According to DFT-PBE, LaZn3Pb2 (P6/mmm) (remark: doubtful) has a D(E) averaged from about 0.4 eV below to about 0.4 eV above EF of 0.490 states/eV per atom.